Cu2FeAlO5 (No. 2) | r2SCAN+U | formation energy -1.72 eV per atom